First-principles data

LiThSb2 (space group P4/nmm, no. 129)
functional: DFT (PBEsol)
e-ph-limited resistivity at 300 K, minimised over current direction: 16.04 μΩ-cm
maximum-to-minimum directional resistivity ratio: 4.10
phonon-limited electrical resistivity at 77 K from the Ziman formula: 3.76 μΩ-cm
temperature coefficient of the phonon-limited resistivity at 300 K: 0.36 % per K
Drude scattering time τ at 300 K: 18.9 fs
PBEsol plasma energy: 3.47 eV

BaS2 (space group C2/c, no. 15)
functional: G0W0 from r2SCAN (with r2SCAN's spin-orbit coupling added)
calculated G0W0+SOC direct band gap: 3.54 eV
calculated E_g,dir − E_g (G0W0+SOC): 0.02 eV

NaAg5Se (space group P4/nmm, no. 129)
functional: r2SCAN+rVV10
average volume per atom: 18.7 Å³/atom

MgPt7 (space group Fm-3m, no. 225)
functional: DFT (r2SCAN)
electrical resistivity at 300 K: 11.4 μΩ-cm

rhombohedral LaOF
functional: DFT (r2SCAN)
magnetic moment: 0.00 μ_B/atom

CdHf(CN2)3 (space group P-6c2, no. 188)
functional: DFT (r2SCAN)
average volume per atom: 14.8 Å³/atom

PbSnS2 (space group P21/m, no. 11)
functional: r2SCAN+rVV10
lowest optical phonon frequency ω_opt(Γ): 29 1/cm
ω_max(Γ) with LO–TO splitting: 279 1/cm

MgRh6BeP3 (space group P-6m2, no. 187)
functional: DFT (r2SCAN)
E_f: -0.74 eV per atom

SnS (space group Pnma, no. 62)
functional: DD-r2SCANH with spin-orbit coupling
DD-r2SCANH minimum direct gap minus fundamental gap: 0.30 eV

LiBaBiTe (space group Imm2, no. 44)
functional: r2SCAN+rVV10
average volume per atom: 31.8 Å³/atom

TiTeS (space group P3m1, no. 156)
functional: r2SCAN+D4
average volume per atom: 23.7 Å³/atom

KMo2TcTe3 (space group Pm, no. 6)
functional: r2SCAN+rVV10
remark: the magnetic order is undecided
magnetic moment: 0.07 μ_B/atom

K2GaAlSi2 (space group P-6m2, no. 187)
functional: r2SCAN+rVV10
E_f: -0.14 eV per atom

Rb2CdZnP2 (space group Pmm2, no. 25), gap: HSE06, wavelength: 589, thickness: 500
functional: an independent-particle absorption spectrum (r2SCAN, shifted to HSE06's gap)
calculated offset of the absorption edge above E_g: 0.14 eV
difference in optical absorption threshold between polarizations: 1.53 eV
optical absorption coefficient α at 589 nm: 8.90 per μm
maximum theoretical power conversion efficiency (PCE) of a solar absorber layer 500 nm thick: 27.8 %

MoReBe4 (space group F-43m, no. 216)
functional: DFT (r2SCAN)
mass density: 8.81 g/cm³
energy above the lowest-energy combination of other phases: -13 meV per atom
cohesive energy: 5.13 eV per atom
D(E_F): 0.16 per eV per atom

NiCu4Zn (space group Cmmm)
functional: r2SCAN, from the optical spectrum
ω_p,intra: 7.07 eV

TiNF (space group P4/nmm)
functional: hybrid DFT (HSE06)
calculated E_g^dir: 2.24 eV

Sr2Ni5Si3 (space group P-3m1, no. 164)
functional: DFT (r2SCAN)
average volume per atom: 16.8 Å³/atom

K2Li3Sb (space group P-3m1, no. 164)
functional: DFT (r2SCAN)
max. atomic moment: 0.07 μB
μ_0M_s: 0.02 T
abs(P(E_F)): 28 %

CaZnSb2 (space group P4/nmm)
functional: r2SCAN+rVV10
E_f: -0.61 eV per atom

V14OsSb (space group Pm-3m, no. 221)
functional: DFT (r2SCAN)
mass density: 7.75 g/cm³
energy above the lowest-energy combination of other phases: 36 meV per atom
cohesive energy: 4.90 eV per atom
D(E_F): 1.00 per eV per atom

TlGeSbO6 (space group P312, no. 149)
functional: r2SCAN, averaged at 300 K
⟨m_h*⟩: 4.10 mₑ

YAlGe (space group P63/mmc, no. 194)
functional: linear response in r2SCAN
electron-phonon mass enhancement parameter λ: 0.28

Sr4GaGe3 (space group Pmm2)
functional: DFT (r2SCAN)
spin polarization P of the electric current (P < 0 for minority spin): 0.0 %

HgPO3Br (space group P21, no. 4)
functional: hybrid DFT (HSE06)
calculated E_g^dir: 3.61 eV

SnI2Cl6 (space group C2/m, no. 12)
functional: DFT (r2SCAN)
principal EFG component V_zz at I: 198.78 10²¹ V/m²
η_Q(I): 0.00
highest pure quadrupole resonance frequency of iodine-127: 992.0 MHz

YIr2Be2 (space group I4/mmm, no. 139)
functional: DFT (r2SCAN)
mass density: 10.93 g/cm³
cohesive energy: 5.81 eV per atom
D(E_F): 0.325 per eV per atom

CaPd3In2 (space group P6mm)
functional: DFT (r2SCAN)
E_f: -0.71 eV per atom

CdGaAsS (space group R3m, no. 160)
functional: DFT (r2SCAN)
calculated Kane energy E_P of the lowest direct interband transition: 9.90 eV

LiCuAl (space group P3m1)
functional: r2SCAN, from the optical spectrum
ω_p,intra: 6.56 eV

LuFe2Ge2 (space group I4/mmm, no. 139)
functional: DFT (r2SCAN)
E_f: -0.42 eV per atom

PtSiS (space group P213, no. 198)
functional: DFT (r2SCAN)
E_f: -0.79 eV per atom